La6Ir3Ga (#38) by r2SCAN => mean atomic volume 26.6 A^3/atom
Li2BaTe2 (P-3m1) by r2SCAN => bulk elastic modulus 28 GPa
LiBiO3 (#56) by HSE06 => magnetization M 0.00 μB/atom
KNaGa2O4 (#82) by r2SCAN => crystal density 3.94 g cm⁻³, energy above the convex hull of competing phases 31 meV per atom, atomization energy per atom 4.39 eV/atom
Bi6WO12 (#148) by r2SCAN+rVV10 => crystal density 9.37 g cm⁻³, energy above the convex hull of competing phases 15 meV per atom, atomization energy per atom 4.61 eV/atom
LiMg6GaO8 (#225), (210) surface by r2SCAN => surface energy σ 1.72 J m-2
Ti6PdGe (#200), (211) surface by r2SCAN (remark: on (211), next to Ti, at a higher saddle than the lowest, with the bond at 1.73 Å) => transition-state energy ETS for dissociative adsorption of N2 (r²SCAN) -3.176 eV
Pr2Rh3Ge (#166), (01-12) surface by RPBE => E_ads(O) from RPBE -0.90 eV, E_ads(N) from RPBE -0.54 eV, RPBE adsorption energy difference E_ads(N) − E_ads(O) 0.356 eV